1. FeSi-type AlPd: HSE06 hybrid DFT N(E) within ~0.4 eV of EF 0.229 states/eV per atom
2. platinum [I4/mmm, No. 139], Rh at a substitutional site, 1-in-32 replacement: PET-MAD-S 1.6 (machine-learned potential) energy of substitution 0.03 eV
3. InAgSTe (010) [Cc, No. 9], 8.6 Å thick film: HSE06 hybrid DFT conduction band minimum below the vacuum level 4.02 eV
4. Pb2AgLiCl6 [R3, No. 146]: r2SCAN meta-GGA length of lattice vector a 7.088 angstrom, unit-cell parameter c 18.27 angstrom
5. CrMoC (11-20) [P3m1, No. 156], 7.3 Å thick film: TASK workfunction 3.37 eV
6. HfZr2TiS4O4 [C2]: HSE06 hybrid DFT computed band gap Eg 1.46 eV
7. CoTa4P (101) [P4/mcc, No. 124], 5.7 Å thick film: r2SCAN meta-GGA N(E) within ~0.2 eV of EF 0.794 states/eV per atom
8. SiGe3C4 [Cm]: PET-MAD-S 1.6+D3(BJ) (machine-learned potential) average volume per atom 11.4 Å^3/atom